Simulation summary

With r2SCAN shifted to the HSE06 gap, we obtain for Ba2Cu(AsO4)2 in P-1 a refractive index at long wavelengths of 1.75, an electronic permittivity of 3.06, a refractive index at 589 nm of 1.77, a birefringence at long wavelengths of 0.068, a birefringence at 589 nm of 0.075 and a Abbe number of 48.
With r2SCAN+U shifted to the HSE06 gap, we obtain for CoMn2O4 in P1 a refractive index at long wavelengths of 2.22, an electronic permittivity of 4.93, a refractive index at 589 nm of 2.50, a birefringence at long wavelengths of 0.374, a birefringence at 589 nm of 0.469 and an onset of direct absorption at 1 per μm of 2.09 eV.
Calculations on Li2Fe2SiO6 in C222 with r2SCAN+U shifted to the HSE06 gap yield a refractive index at long wavelengths of 1.70, an electronic permittivity of 2.88, a refractive index at 589 nm of 1.74, a birefringence at long wavelengths of 0.031, a birefringence at 589 nm of 0.035 and a Abbe number of 24.
Calculations on SrTaF6 in R-3m with r2SCAN shifted to the HSE06 gap yield a refractive index at long wavelengths of 1.40, an electronic permittivity of 1.95, a refractive index at 589 nm of 1.42, a birefringence at long wavelengths of 0.001, a birefringence at 589 nm of 0.012 and an onset of direct absorption at 1 per μm of 2.39 eV.